Calculated properties

- W7PtBa16O40 (space group Cm): HSE06 (remark: the magnetic order is undecided) largest atomic magnetic moment 0.62 Bohr magnetons, magnetization 0.02 T